Simulation summary

Crystal  Case  Method  Remark  Atomic s spin population ρs in the PAW sphere [electrons]  p-orbital spin population in the atom's PAW sphere [electrons]  on-site d spin population (PAW sphere) [electrons]
amorphous In-Ga-Zn-O (In:Ga:Zn = 1:2:1)  Ga atom (neighbours O at 1.86, 1.91, 1.91, 2.03 and 2.20 Å; nearest metal Zn at 2.87 Å; 2.96 Å from the defect) at interstitial H (charge 0; as H on metal; nearest metals Zn at 1.9 Å, Ga at 2.7 Å, Ga at 3.0 Å, Ga at 3.2 Å and Zn at 3.4 Å)  LAK on r²SCAN geometries  a learned potential made the glass; the structure isn't a minimum in HSE06; this form is never the stable one in HSE06  -0.002  -0.002  0.000
amorphous In-Ga oxide (In:Ga = 3:1)  In atom (neighbours O at 2.06, 2.11, 2.18, 2.26, 2.31 and 2.57 Å; nearest metal In at 3.08 Å; 4.98 Å from the defect) at an O vacancy (charge +1; the missing O was bonded to 1 In and 2 Ga; nearest metals Ga at 1.7 Å, Ga at 2.2 Å, In at 2.2 Å, In at 3.2 Å and Ga at 3.2 Å)  LAK on r²SCAN geometries  a learned potential made the glass; this form is never the stable one in HSE06  0.003  0.002  0.000